Calculated properties

When a Ga atom (neighbours O at 1.80, 1.82 and 1.84 Å; H at 1.70 Å; nearest metal Ga at 3.11 Å; 1.7 Å from the defect) at an O vacancy holding one H (charge +1; as H on metal; the missing O was bonded to 2 Ga and 2 Zn; nearest metals Ga at 1.8 Å, Ga at 1.9 Å, Zn at 2.6 Å, Zn at 3.3 Å and Zn at 3.6 Å) in low-density non-crystalline InGaZnO₄ (mass density 5.24 g/cm³) is calculated with r2SCAN ΔSCF (remark: not checked against measurements; a learned potential made the glass; without the cell's charged background, about 0.2 eV higher per unit of positive charge), the ΔBE(Ga 2p) relative to the Ga mean in the defect-free film is 0.33 eV.
When a C atom (in C4H10AlO; bonded to 3 H and C; one of 2 alike) of reacted AlMe2(OiPr) (split into C4H10AlO (on O) and CH3 (on Si)) on amorphous SiO2 with 4.1 OH per nm² (coverage 0.69 per nm²) is calculated with r2SCAN ΔSCF on r2SCAN+rVV10 geometries (remark: not checked against measurements; one small patch, and a learned potential made the glass; the surface is metastable, as it has a lower form; other products may be lower), the C 1s binding energy minus that of C bonded to 3 H and one C in gaseous AlMe2(OiPr) is 0.02 eV, the initial-state part of the C 1s shift (relative to C bonded to 3 H and C in gaseous AlMe2(OiPr)) is 0.68 eV and the final-state (screening) part of the C 1s shift (relative to C bonded to 3 H and C in gaseous AlMe2(OiPr)) is -0.66 eV.
We ran PBEsol on r2SCAN+rVV10 geometries on a free-standing HfO₂ slab (parent phase: tetragonal P42/nmc, orientation: (101), cation layers: 6) (indexed on a 3.6 × 3.6 × 5.2 Å cell, bare, doped with 1 Si for Hf per 45 Å² cell, dopants in the second cation layer) (remark: the same calculation in r2SCAN+rVV10 missed its lab check) and found that its dopant segregation energy referenced to the film's central layers (negative when segregation is favoured) is -0.120 eV per Si.
We ran r2SCAN+rVV10 on one Li atom on free-standing monolayer 1H-MoSe2 with a vacancy of one Mo and all its six Se neighbours (remark: not checked against measurements; the top is a crossing of two electronic states; the empty opening is metastable; assumes that the spin changes freely; leaving the opening costs more) and found that its permeation barrier across the sheet, referenced to the lowest-energy site is 0.07 eV.
When Al₂O₃/Al₀.₂₅Ga₀.₇₅N(0001) interface with a nearby oxygen vacancy (0.8 Å into the amorphous Al2O3 from interface 1, the Ga face, (0001), of Al0.25Ga0.75N against Al2O3, total charge 0, reaction: the O vacancy + H2 → 2 H on its cations) is calculated with r2SCAN+rVV10 (remark: one path at one site in one model; an end point may not be fully relaxed; more than one step, with one saddle converged; not checked against measurements), the ETS − E(site⁰) − E(H₂, gas) is 1.40 eV.
We ran DD-PBE0 on holes self-trapped as a peroxide in the +2 charge state in amorphous indium zinc oxide (In:Zn atomic ratio 2:1) (on atoms within a few Å of an O site at the top of the valence band, originally bonded to Zn at 1.90 Å, Zn at 2.06 Å, In at 2.19 Å, In at 2.34 Å) (remark: a learned potential made the glass; not checked against measurements, and a related check on crystals missed; one site in one model) and found that its (+2/0) transition level below the conduction band is 1.31 eV and its (+2/0) transition level above the valence band is 1.28 eV.
When the reaction LuOF(g) + e⁻ → LuF⁺(g) + O(g) + 2e⁻ is calculated with B2GP-PLYP-D3(BJ)//ωB97X-D3(BJ) (remark: not checked against measurements), the reaction threshold energy from thermochemistry at 0 K is 12.14 eV.
We ran transition-state theory on rev-vdW-DF2//r2SCAN+rVV10 (no better than guessing on published processes) on the initial uptake of (2,4-dimethylpentadienyl)(ethylcyclopentadienyl)ruthenium after the inhibitor butylphosphonic acid (100 Pa; a full layer wherever it stays) on bare Ru(0001) surface relative to amorphous SiO₂ with 4.1 OH nm⁻² (precursor at 10 Pa) (remark: this method missed its lab check on sticking probabilities; first steps on ideal surfaces, not a film's selectivity; one patch of a glass that a learned potential made; the slab has a lower form; this approach missed its lab check on selectivity; uptake on Ru(0001) may be too low; uptake on SiO2 is rough) and found that its log10 of the ratio of the uptake rate on Ru(0001) to that on SiO₂ at 150 °C is -66.8.
We ran transition-state theory on rev-vdW-DF2//r2SCAN+rVV10 on the reaction N-H* + Si(nBu)(OH)3 → N-Si(nBu)(OH)2* + H2O (Si(nBu)(OH)3 = butyltrihydroxysilane) on amorphous Si3N4 with 4.3 NH2 and 4.3 NH per nm² (1.16 nm² cell, gas at 10 Pa) (remark: this method missed its lab check on sticking probabilities; its edge-sharing tetrahedra may be unusually reactive; one patch of a glass that a learned potential made; the slab has a lower form; with estimated vibrations) and found that its log10(k/s⁻¹) from the adsorbed state at 250 °C is -2.1.
When the TaN/Al₀.₆₇Sc₀.₃₃N/TaN stack in short circuit ((0001)-oriented wurtzite film, N-terminated (111) electrodes) (8 cation planes thick, ordered alloy with zigzag chains of the rarer cation, rock-salt TaN strained to fit the film, abrupt single-domain model) is calculated with TASK on r2SCAN+rVV10 geometries (remark: the same calculation in HSE06 missed its lab check; the electrode is strained by up to 5.4%; an electrode reconstructed), the n-type SBH (polarization away from the interface) is 1.64 eV, the electron injection barrier at the electrode to which the polarization points is 1.65 eV, the φBp at the interface where P points from the electrode into the film is 2.34 eV and the hole SBH at the interface on the head side of the polarization vector is 2.33 eV.
We ran HSE06-D3//r2SCAN+rVV10 on atomic F adsorbed on hydroxylated bixbyite In2O3(111), with 3.4 bridging OH per nm² (coverage 0.56 per nm²) (remark: not checked against measurements; the program warned about an electronic state; the gap nearly closes, so it's sensitive to the cell and method) and found that its energy of adsorption, negative when adsorption is favorable is -1.56 eV and its adsorption energy relative to ½ F₂ is -0.79 eV.
When bare m-HfO₂(001) with adsorbed AlCl₃ (coverage 0.95 per nm², intact) is calculated with r2SCAN+rVV10 (remark: not checked against measurements; counts from the monomer, though the vapour can be largely dimers; the surface is metastable, as it has a lower form; at best metastable, as a reacted form is lower in r2SCAN+rVV10), the energy of adsorption, negative when adsorption is favorable is -3.65 eV.